First-principles data

We ran DFT (PBEsol) on a Ge atom occupying an Al lattice site (site 4 of 4) in In3Al4As4Sb3 (space group Cm) (1 in every 12 substituted) (remark: doubtful) and found that its substitutional energy is 0.93 eV. When a neutral Sn vacancy in SnSi5C6 (space group Pmm2) (48-atom cell) is calculated with HSEsol, the calculated widest gap in the density of states around E_F is 1.491 eV, the calculated energy separation between the highest filled and lowest empty states is 1.491 eV, the net μ_spin per cell is 2 Bohr magnetons and the maximum spin magnetic moment on a single atom is 0.496 Bohr magnetons.